DFT results

r2SCAN+rVV10 gives a surface Ir atom (bonded to 9 Ir, and to N of the adsorbate; 1.1 Å below the adsorbate-free surface's top heavy atom) beside reacted SiH3(NEt2) (split into C4H11NSi (on Ir and O), OH (with O from the slab, with no bond to the surface) and H (on Ir)) on (2×2)-O_fcc/Ir(111) at θ_O = 0.25 (adsorbate coverage of 0.98 per nm²) (remark: other products may be lower) a shortest bond length Ir-Ir of 2.68 Å, a longest bond length Ir-Ir of 2.77 Å and a bond length Ir-N (to the adsorbate) of 2.24 Å.